First-principles data

Formula & Space group & Case & Method & Remark & Result \\
\hline
(010) SnSi$_{2}$CGe$_{2}$ surface & Cm & thickness t = 3.7 Å & PET-MAD-S 1.6 (machine-learned potential) & - & surface formation energy 0.77 J/m2 \\
Rb$_{2}$Cu$_{2}$Cl$_{3}$Br$_{3}$ & Cm & - & DFT-PBE & doubtful: it includes the strain energy of another functional's geometry & formation enthalpy -1.01 eV per atom \\
Ba2HfZrO6 & P4/mmm & Cd substituting for Ba, 1 in 8 & DFT-PBE & - & calculated max. energy gap near E$_{F}$ 2.436 eV; calculated ε(lowest unoccupied) − ε(highest occupied) 2.436 eV \\
In$_{5}$AlP$_{6}$ & Pmm2 & - & PET-OMat-S (machine-learned potential) & - & elastic-constant Debye temperature T$_{D}$ 314.9 K \\
Sn3Ge5S3Se5 & Pm & - & rev-vdW-DF2 & - & average layer spacing d$_{avg}$ 11.11 Å \\
ordered AlAs$_{0.75}$P$_{0.25}$ & P6$_{3}$mc & - & PET-OMat-S (machine-learned potential) & - & shear modulus (VRH average) 41.89 GPa; polycrystalline Young's modulus (Hill) 104.5 GPa; elastic constant C$_{11}$ 129.5 GPa; elastic constant C$_{12}$ 45.63 GPa; elastic constant C$_{13}$ 31.43 GPa; elastic constant C$_{33}$ 145.7 GPa \\
(110) ordered Sc$_{0.5}$In$_{0.5}$N surface & P4/mmm & thickness t = 11.3 Å & PET-OMAD-S+D3(BJ) (machine-learned potential) & - & surface formation energy 1.61 J/m2 \\
ordered Si$_{0.25}$Ge$_{0.75}$ & P$\bar{6}$m2 & neutral V$_{Ge}$ defect (site 3 of 3), supercell size: 32 atoms & DFT-PBEsol & - & mean outward relaxation of the nearest neighbours around the defect -0.323 Å; max. displacement of host atoms 0.351 Å \\
(100) CsLiTeO$_{4}$ surface & I$\bar{4}$ & thickness t = 15.1 Å & DFT-PBE & - & surface formation energy 0.23 J/m2 \\
ordered In$_{0.5}$Ga$_{0.5}$N & Cm & - & DFT-PBEsol & - & mixing enthalpy with respect to P63mc InN and P63mc GaN 20.64 meV/atom \\
(010) ordered Ge$_{0.5}$Si$_{0.5}$O$_{2}$ surface & Cmmm & thickness t = 15.3 Å & PBEsol+D3(BJ) & - & calculated lowest direct bandgap 2.235 eV \\
VWN$_{2}$ & Imm2 & neutral v$_{N}$ defect, supercell size: 32 atoms & DFT-PBEsol & - & average DOS within approximately ±0.4 eV of the Fermi level 0.438 states/eV per atom \\